monoclinic P21/c Hf0.5Zr0.5O2 with 6.25% cation-site Ba doping and 3.12% of O sites vacant for charge compensation, in-plane lattice fixed to the polar phase's (001) plane at +2% biaxial strain, most stable orientation of this phase, one Hf15Zr15Ba2O62 special quasirandom structure by DFT-LDA (remark: not checked against measurements) => direction-averaged clamped-strain static permittivity 18.5, out-of-plane static dielectric constant at constant strain, long and twofold axes lying in the film plane 20.6, average high-frequency dielectric constant ε_∞ 5.07, lowest principal low-frequency permittivity at constant strain, electronic plus ionic 15.8, intermediate principal static dielectric constant at constant strain 19.1, greatest principal value of the static relative permittivity tensor at zero strain change 20.7